First-principles data

Calculations on solid C8H18S2Te (SMILES CC(C)(C)S[Te]SC(C)(C)C) (molecular solid, C2/c, 2 f.u. per primitive cell) with rev-vdW-DF2 (remark: this method missed its lab check on differences between like compounds; probably too high, as the crystal has no thermal expansion or disorder) yield an entropy of sublimation at 298 K and 1 bar of 223 J/(mol K).
Calculations on the sublimation 1/2 Mn2(C7H12N3)2(C5H5)2(s) → MnC12H17N3(g) (C7H12N3 has SMILES C1CN=C2[N-]CCCN2C1) (P-1 phase, molecular solid, 1 formula unit in each primitive cell) with rev-vdW-DF2 (remark: this method missed its lab check on differences between like compounds; probably too high, as the crystal has no thermal expansion or disorder; the crystal's bond lengths may be wrong, to judge by measurements; a very soft mode may overstate the entropy and pressure) yield an entropy of sublimation at 298 K and 1 bar of 239 J/(mol K).